Simulation summary

Calculations on an intermediate of the gas-phase abstraction Ta(CH3)3Cl2 + SiCl3 → Ta(CH3)3Cl + SiCl4 (doublet, with both the old and the new bonds, off the path) with ωB97X-D3(BJ) yield a total spin population on the atoms of the first reactant of 0.64.